- YAG (yttrium aluminium garnet), substitutional Br on the O site: DFT (r2SCAN) shortest Br–Al bond length, q = +1 2.32 Å, Δr(Br) from the lattice site, q = +1 0.33 Å